DFT results

RPBE//r2SCAN+rVV10 run on Ge(100)-(2×1), with one H on each dimer atom, etch step (*Ge)GeI3 → *GeI + GeI2(g) (GeI2 leaving; once the site has reacted with 2 HI), 1.28 nm² cell (remark: r2SCAN+rVV10 missed its lab check on barriers; may include the relief of strain in an etched pit) finished: reverse activation energy relative to the adsorbed products = 0.57 eV
HSE06 hybrid DFT run on Ga dangling bond back-bonded to three N atoms near the interface of SiO2 on the polar faces of Al0.25Ga0.75N, 0.6 Å into the Al0.25Ga0.75N from interface 1, the metal face, (0001), of Al0.25Ga0.75N against SiO2, total charge 0, reaction: Ga• + H2O → Ga-OH + H (remark: one path at one site in one model; the released atom ends up bonded, not free; the end is hardly a minimum; the products have a lower arrangement; not checked against measurements) finished: back-reaction barrier, Eb,rev = 0.03 eV, reaction energy (negative = exothermic) = 1.82 eV
rev-vdW-DF2//r2SCAN+rVV10 run on clean Si(100) p(2×2) with buckled dimers, reaction SiH(NMe2)3 → SiH(NMe2)2* + NMe2* (dissociative adsorption), 1.18 nm² cell (remark: r2SCAN+rVV10 missed its lab check on barriers; other bonds change too) finished: energy barrier in the reverse direction = 1.17 eV
rev-vdW-DF2//r2SCAN+rVV10 run on Si0.5Ge0.5(100)(2×1) with one Cl per dimer atom, etch step H(g) → H (on the site's own Ge), with the surface's Ge-Si and Ge-Cl parted, and Si-Cl formed (the first reaction of H• near the Ge-Si back bond of (*Si)GeCl3; once the site has reacted with 2 Cl2), at a site where one Ge atom starts bonded to Cl at 2.17, Cl at 2.17, Cl at 2.17, Si at 2.52 Å, 1.22 nm² cell (remark: r2SCAN+rVV10 missed its lab check on barriers; another bond may react more easily; includes the strain of a crowded layer; its electronic state is in doubt; one random arrangement of the alloy; semilocal DFT tends to lower or remove radicals' barriers; the path was followed in a higher electronic state) finished: transition-state energy relative to the final state, ETS − EFS = 1.92 eV
r2SCAN+rVV10 run on (101) surface of α-cristobalite SiO2 with 4.9 Q³ silanols per nm², reaction O-SiH2(NEt2)* + N2H4 → O-SiH2(NHNH2)* + HNEt2 (co-reactant's ligand exchange; following O-H* + SiH2(NEt2)2 → O-SiH2(NEt2)* + HNEt2; the grafted Si is bonded to one O of the surface), 1.63 nm² cell (remark: this method missed its lab check on barriers; a higher saddle may lie on the way; the by-product is still bonded) finished: reverse activation energy relative to the adsorbed products = 0.03 eV
HISS run on Si dangling bond back-bonded to three Si atoms near the HfO2/Si(001) interface, 0.7 Å into the Si from interface 2, the lower (001) face of Si against HfO2, total charge 0, reaction: Si• + HF → Si-F + H (remark: one path at one site in one model; the released atom ends up bonded, not free; more than one step, with one saddle converged; a carrier stays in the bands, so the reacting atoms have another charge; not checked against measurements) finished: back-reaction barrier, Eb,rev = 1.28 eV
RPBE//r2SCAN+rVV10 run on OH/NH-terminated β-Si3N4(0001) (6.0 OH/nm², 6.0 NH/nm²), etch step (*N)2(*NH)Si(OH) + HF(g) + NH3(g) → (*N)(*NH)SiF(OH) + *NH + NH3(g) (HF breaking the Si-N back bond (to *N), with NH3 as the proton's relay), 1.50 nm² cell (remark: r2SCAN+rVV10 missed its lab check on barriers; a higher saddle may lie on the way; the saddle covers only a later part of the step; the saddle covers only part of the step; the surface is metastable, as it has a lower form) finished: reverse activation energy relative to the adsorbed products = 0.25 eV
HSE06-D3(BJ)//r2SCAN+rVV10 run on otherwise clean GaN(10-10), reaction NH3(g) + CH3* → NH2* + CH4(g) (exchange with a surface group; the molecule's H atom bonds to the surface group's C atom, and the rest of the molecule stays on the surface) at a surface Ga atom, a neighbouring N bears H, 1.32 nm² cell (remark: not checked against measurements; a higher saddle may lie on the way; the barrier may be largely the molecule's release from another site; the saddle covers only a later part of the step; the saddle covers only part of the step) finished: reverse activation energy from the adsorbed products = 0.59 eV
RPBE//r2SCAN+rVV10 run on clean alpha-Al2O3 (1-102), etch step *AlCl2 + HCl(g) → *AlCl2-Cl + H (on 1 Cl) (HCl splitting its H-Cl bond; once the site has reacted with 2 HCl), 1.22 nm² cell (remark: not checked against measurements; a lower path may exist; other bonds change too; the product isn't quite the equation's) finished: back-reaction barrier = 0.46 eV
HISS run on dangling bond on Si bonded to two O and one Ge, near the interface between SiO2 and the underlying Ge(001), 1.1 Å into the amorphous SiO2 from interface 2, total charge 0, reaction: Si• + NH3 → Si-NH2 + H (remark: one path at one site in one model; the bonds that change differ from those named; the released atom ends up bonded, not free; an end point may not be fully relaxed; more than one step, with one saddle converged; the path dips below its end; the products have a lower arrangement; not checked against measurements) finished: back-reaction barrier, Eb,rev = 0.43 eV
r2SCAN+rVV10 run on amorphous Ta2O5 with 4.7 OH per nm², reaction O-Hf(NMe2)3* + H2O → O-Hf(NMe2)2(OH)* + HNMe2 (co-reactant's ligand exchange; following O-H* + Hf(NMe2)4 → O-Hf(NMe2)3* + HNMe2; the grafted Hf is bonded to one O and one OH of the surface), 1.27 nm² cell (remark: this method missed its lab check on barriers; a barrierless path may exist; a lower path may exist; one patch of a glass that a learned potential made; other bonds change too; the starting surface has a lower form) finished: reverse activation energy from the adsorbed products = 1.02 eV, Ea,overall incl. desorption (largest energy increase from any state to a later one) = 0.49 eV
r2SCAN meta-GGA run on Si dangling bond back-bonded to three Si atoms near the HfSiO4/Si(001) interface, 0.6 Å into the Si from interface 1, the upper (001) face of Si against HfSiO4, total charge 0, reaction: Si• + H2S → Si-SH + H (remark: one path at one site in one model; a route with other bond changes is lower; the released atom ends up bonded, not free; an end point may not be fully relaxed; more than one step, with one saddle converged; not checked against measurements) finished: back-reaction barrier, Eb,rev = 0.37 eV